Simulation summary

MnNpBr6 in R-3 by r2SCAN+U => sizes of spin moments (with spin-orbit coupling, Mn) 4.56 μB, sizes of spin moments (with spin-orbit coupling, Np) 2.90 μB, net spin moment (with spin-orbit coupling) 7.88 μB per formula unit
Ga2VCl8 in C2/c by r2SCAN+U+rVV10 => quadrupole coupling size (V) 0.444 MHz, highest NQR line (V) 0.095 MHz
RaV2O5 in Pmmn by HSE06 => calculated band gap 3.37 eV
RhTc2O8 in C2/m by r2SCAN+rVV10 shifted to the HSE06 gap => refractive index at 589 nm (at 34° from a) 2.78, refractive index at 589 nm (at 34° from c) 3.28, refractive index at 589 nm (at 22° from b) 4.16
Sr2Au2Sb in C2/m by r2SCAN+rVV10 => colour CIELAB (L*) 71, colour CIELAB (a*) 1, colour CIELAB (b*) -4, colour CIELAB (C*) 4
Na4MgNp3N8 in R-3m by r²SCAN => electron mass (in the ab plane) 2.6 m_e, electron mass (along c) 40 m_e
Ba2ZnF7 in C2/c by r²SCAN => density 5.00 g/cm³
K3AcPu2O9 in P3m1 by r²SCAN => volume 17.0 Å³/atom
HfTi2Ga in Cmcm by r²SCAN (remark: metallic, and in good metals electrons carry most of the heat) => bulk over shear modulus 2.26, longitudinal sound speed 4.89 km/s, transverse sound speed 2.58 km/s, mean sound speed 2.88 km/s, Debye temperature 328 K, minimum lattice thermal conductivity 0.81 W/(m K)
SrCuAu11 in C2/m by r²SCAN => mean interband ε2 from 800 to 2500 nm 42
ZrCu3Zn2 in P63/mmc by r²SCAN => wavelength (dip in reflectance) 400 nm, reflectance (dip in reflectance) 43 %
Ca2Au3Zn in Pmm2 by r²SCAN => width of hyperbolic range 0.74 eV, mean interband ε2 from 800 to 2500 nm 18
Ga2(TeO3)3·3H2O in R3c by r²SCAN => formation energy -1.27 eV/atom
NaSc4F12 in I4/mmm by r²SCAN => states at the Fermi level 0.28 per eV per atom
YSc5Al6 in Immm by r²SCAN => interband ε2 (0.5 eV) 9.2, interband ε2 (0.75 eV) 14, interband ε2 (1 eV) 18, interband ε2 (1.25 eV) 25, interband ε2 (1.5 eV) 37, interband ε2 (2 eV) 30
Na4Ag3Cl8 in C2/m by r²SCAN => magnetisation 0.011 T, spin polarisation at Fermi level -55 %